We ran r²SCAN-D4//ωB97X-D3(BJ) on the gas-phase dissociation Ir(C5Me5)(CO) → Ir(C5Me5) + CO (remark: not checked against measurements; a ground state's spin is unsure) and found that its bond dissociation energy at 0 K is 3.25 eV. We ran r²SCAN ΔSCF on r²SCAN+rVV10 geometries on a C atom (bonded to 3 H and O) of intact adsorbed MeOH on bare monoclinic-phase ZrO<sub>2</sub> (-111) substrate (adsorbed at a surface density of 0.75 × 10¹⁴ per cm²) (remark: not checked against measurements) and found that its core-level C 1s binding-energy shift (relative to C bonded to 3 H and O in gaseous MeOH) is -0.80 eV, its initial-state part of the C 1s shift (relative to C bonded to 3 H and O in gaseous MeOH) is 0.77 eV and its final-state (screening) part of the C 1s shift (relative to C bonded to 3 H and O in gaseous MeOH) is -1.57 eV. We ran transition-state theory on optB88-vdW//r²SCAN+rVV10 on the reaction HfCl4 → HfCl3* + Cl* at a full inhibitor layer of benzotriazole (bound by benzotriazole → C6H4N3* + ½ H2; 4.7 per nm²), less one molecule per cell, on bare Cu(111) (1.48 nm² cell, gas at 10 Pa) (remark: not checked against measurements; the inhibitors move aside, over an unknown barrier; the product can fall back, so it assumes a further step that takes 1 s; with estimated vibrations) and found that its log10 of the net rate per site in s⁻¹, ignoring competing reactions (150 °C) is -12.1, its log10 of the net rate per site in s⁻¹, ignoring competing reactions (250 °C) is -10.3 and its log10 of the net rate per site in s⁻¹, ignoring competing reactions (350 °C) is -10.5. We ran r²SCAN on an O atom (of a hydroxyl; neighbours Ga at 1.96 Å (which has 5 O), In at 2.26 Å (6 O); H at 0.993 Å; 0.99 Å from the defect) at interstitial H (charge -1; as a hydroxyl; nearest metals Ga at 2.6 Å, In at 2.7 Å, In at 2.8 Å, In at 2.9 Å and Zn at 2.9 Å) in amorphous InGaZnO_x (In/Ga/Zn molar ratio 1/4/1) (remark: such values missed their lab check; a learned potential made the glass; metals trap two of the electrons, and in HSE06 such forms are almost never as stable as charge +1; includes a lasting rearrangement of the glass) and found that its quadrupole coupling C_Q of ¹⁷O is -4.57 MHz and its field-gradient asymmetry η is 0.29. We ran optB88-vdW//rev-vdW-DF2 on the reaction SiH3SiH2* → SiH3* + SiH2* on Si/Ti-terminated C54-TiSi2(131) (axes a < b < c) (remark: not checked against measurements; an adsorbate has partly split) and found that its reaction energy (each species adsorbed separately) is -0.76 eV. When the splitting of surface-bound HCOOH into surface-bound CHOH and O on the ruthenium (0001) surface already carrying 1.3 ethylcyclopentadienyl ligands per square nanometer (simulation cell of 1.59 nm² in the surface plane) is calculated with rev-vdW-DF2 (remark: this method missed its lab check on clean surfaces' barriers; an adsorbed state may be short-lived), the reverse activation barrier from the separately adsorbed products is 1.20 eV. We ran HSE06 + one-dimensional multiphonon theory on the La<sub>Hf</sub>–H<sub>i</sub> complex in m-HfO<sub>2</sub> (spin state with total moment 1 μB for defect charge -1 and 0 μB for defect charge -2, metastable form of the defect at charge -1) (remark: one charge is never the lowest (negative U); depends on where the coupling is taken; such values missed their lab check badly, and real capture can be far faster) and found that its direct multiphonon capture cross-section at 300 K (electron capture at charge -1) is 4e-19 cm², its direct multiphonon capture cross-section at 150 K (electron capture at charge -1) is 1.6e-20 cm², its direct multiphonon capture cross-section at 450 K (electron capture at charge -1) is 2.7e-18 cm², its direct multiphonon capture coefficient at 300 K (electron capture at charge -1) is 3.7e-12 cm³/s and its activation energy of the capture cross-section near 300 K (electron capture at charge -1) is 0.13 eV. We ran rev-vdW-DF2 on IrAl(110) slab with Al/Ir termination and a CN adsorbate layer (simulation cell of 1.02 nm² in the surface plane) (remark: not checked against measurements) and found that its mean formation energy per adsorbate (1.0 per nm², against CH4(g), NH3(g) and H2(g)) is 2.17 eV, its mean formation energy per adsorbate (2.0 per nm², against CH4(g), NH3(g) and H2(g)) is 2.14 eV, its mean formation energy per adsorbate (2.9 per nm², against CH4(g), NH3(g) and H2(g)) is 2.11 eV, its mean formation energy per adsorbate (3.9 per nm², against CH4(g), NH3(g) and H2(g)) is 2.11 eV, its mean formation energy per adsorbate (5.9 per nm², against CH4(g), NH3(g) and H2(g)) is 2.19 eV and its mean formation energy per adsorbate (6.8 per nm², against CH4(g), NH3(g) and H2(g)) is 2.27 eV. When a Zn atom (with a share of the trapped electrons; neighbours O at 1.95, 1.98 and 2.13 Å; nearest metal In at 2.72 Å; 1.77 Å from the defect) at an O vacancy (charge 0; the missing O was bonded to 3 In and 1 Zn; nearest metals Zn at 1.8 Å, In at 2.1 Å, In at 2.6 Å, In at 2.7 Å and Ga at 3.1 Å) in amorphous InGaZnO_x (In/Ga/Zn molar ratio 4/2/3) is calculated with r²SCAN (remark: such values missed their lab check; a learned potential made the glass), the quadrupole coupling C_Q of ⁶⁷Zn is 17.6 MHz and the field-gradient asymmetry η is 0.69. We ran binary-encounter-Bethe (BEB) theory on Hartree-Fock orbitals with an ωB97M-V threshold on gaseous AcOH (name: acetic acid) (remark: not checked against measurements) and found that its electron-impact ionization rate coefficient (Maxwellian electrons, kT = 2 eV) is 6.5e-17 m³/s, its electron-impact ionization rate coefficient (Maxwellian electrons, kT = 3 eV) is 6.8e-16 m³/s, its electron-impact ionization rate coefficient (Maxwellian electrons, kT = 5 eV) is 5.7e-15 m³/s and its electron-impact ionization rate coefficient (Maxwellian electrons, kT = 10 eV) is 3.7e-14 m³/s. When CH<sub>2</sub>N* → HCN* + H* on the Si-terminated CoSi<sub>2</sub>(111) surface is calculated with rev-vdW-DF2 (remark: not checked against measurements), the reaction energy (each species adsorbed separately) is 0.21 eV. We ran r²SCAN on an additional F atom in a-Mo<sub>2</sub>C (single supercell, lowest-energy position, d(Mo) = 2.15, 2.16, 2.37 Å) (remark: a most stable site has a host atom moved to another place, and a lower one may have been missed; a learned potential made the glass) and found that its Bader charge of F is -0.79 e, its rough partial volume of F is 7.9 Å³ and its largest displacement of a host atom (one of C) is 1.74 Å. We ran r²SCAN+rVV10//rev-vdW-DF2 on atomic F adsorbed on Al-terminated RuAl(100) precovered with 9.3 Al per nm² (simulation cell of 1.07 nm² in the surface plane) (remark: the same calculation in rev-vdW-DF2 missed its lab check on clean surfaces) and found that its adsorption energy (negative if bound) is -5.43 eV and its change in adsorption energy from the clean surface (positive if weaker) is 0.29 eV. When F at the Σ5 (310)[001] symmetric tilt grain boundary in fcc Ir (substituting on the most compressed Ir site, one solute atom per 0.94 nm²) is calculated with r²SCAN (remark: this method missed its lab check), the segregation energy from a substitutional site in bulk Ir (negative if bound) is 0.14 eV. When a Zn atom (neighbours O at 1.97, 2.02, 2.03 and 2.21 Å; H at 1.75 Å; nearest metal Zn at 2.85 Å; 1.75 Å from the defect) at interstitial H (charge -1; as H on metal; nearest metals Zn at 1.8 Å, In at 1.8 Å, In at 2.6 Å, In at 3.2 Å and Ga at 3.3 Å) in amorphous InGaZnO4 is calculated with HSE06 ΔSCF on r²SCAN geometries (remark: not checked against measurements; a learned potential made the glass; usually not the lowest form at this charge; includes a lasting rearrangement of the glass; without the cell's charged background, about 0.2 eV higher per unit of positive charge), the core-level Zn 2p binding-energy shift (relative to its element's mean in the defect-free film) is -0.09 eV. We ran transition-state theory on r²SCAN+rVV10 on the reaction Mo(NtBu)2(NMe2)2 → Mo(NtBu)2(NMe2)* + NMe2* (Mo(NtBu)2(NMe2)2 = bis(tert-butylimido)bis(dimethylamido)molybdenum) at a full inhibitor layer of aniline (bound by aniline → C6H6N* + ½ H2; 4.5 per nm²), less one molecule per cell, on pristine (100) surface of TiN (1.78 nm² surface unit cell, gas-phase pressure of 10 Pa) (remark: not checked against measurements; a higher saddle may lie on the way; from a constrained structure, not a true saddle; the inhibitors move aside, over an unknown barrier; with estimated vibrations) and found that its log10 of the prefactor of the reaction from the adsorbed state in s⁻¹ (250 °C) is 8.6 and its log10 of the rate constant of the reaction from the adsorbed state in s⁻¹ (250 °C) is -19.1. We ran r²SCAN+rVV10 on InMe3 adsorbed on Si(100)-(2×1), with one OH and one H on each dimer, and every OH on the same side of the row (molecular adsorbate, areal density 0.85 nm⁻²) and found that its shortest bond from adsorbate In to surface O is 2.36 Å and its largest change in In-C bond length on adsorption is 0.030 Å. We ran r²SCAN on vacancy-mediated Ag diffusion on the Rh sublattice in Rh (space group Fm-3m, #225) (path: the lowest for long-range travel) and found that its migration barrier is 1.89 eV. When interstitial F in amorphous In-Ga-Zn oxide (In:Ga:Zn = 1:1:4) (at a site where it rests at charge -1 as a fluoride ion, with F bonded to Zn at 1.92 Å, In at 2.11 Å, Fermi level at the conduction band minimum, against ½F2) is calculated with HISS (remark: a learned potential made the glass; not checked against measurements; one site in one model), the formation energy (charge -1) is -3.61 eV. We ran RPBE on r²SCAN+rVV10 geometries on one Cr atom on free-standing graphene with a single C vacancy whose 3 rim atoms are replaced by N (remark: not checked against measurements; the saddle is unconfirmed; leaving the opening costs more) and found that its barrier to pass through the sheet from where it lands is 1.87 eV. When the Si<sub>N</sub>–V<sub>N</sub> complex in β-Si<sub>3</sub>N<sub>4</sub> (3-fold Si-coordinated N site (mean distance 1.74 Å) and 3-fold Si-coordinated N site (mean distance 1.74 Å), total magnetic moment 0 μB for q = -2 and 1 μB for q = -3) is calculated with HSE06, the transition level above valence band (-2/-3) is 5.42 eV and the transition level below conduction band (-2/-3) is 0.35 eV. When the encounter complex of WCl5 and (CH3)2NNH2 in the gas-phase protolysis yielding W(CH3N(CH3)NH)Cl4 and HCl (S = 1/2) is calculated with ωB97M-V//ωB97X-D3(BJ) (remark: not checked against measurements; strong spin-orbit coupling is left out), the enthalpy at 298 K relative to the separated reactants is -115.4 kJ/mol. We ran r²SCAN-D4//ωB97X-D3(BJ) on the gas-phase ion-pair formation e⁻ + Ru(EtCp)Me(CO) → Ru(EtCp)Me⁻ + CO⁺ + e⁻ (remark: not checked against measurements; a ground state's spin is unsure) and found that its thermochemical threshold energy at 0 K is 15.75 eV. When a Zn atom (bonded to 4 O; 3.89 Å from the defect) at an O vacancy holding one H (charge -1; as H on metal; the missing O was bonded to 3 In and 1 Ga; nearest metals Ga at 1.6 Å, In at 2.2 Å, In at 2.4 Å, In at 2.5 Å and Ga at 3.4 Å) in amorphous InGaZnO_x (In/Ga/Zn molar ratio 2/1/2) is calculated with HSE06 on r²SCAN geometries (remark: such values missed their lab check; a learned potential made the glass; it may ionize in a larger cell; metals trap two of the electrons, and in HSE06 such forms are almost never as stable as charge +1; includes a lasting rearrangement of the glass), the quadrupole coupling C_Q of ⁶⁷Zn is 26.9 MHz.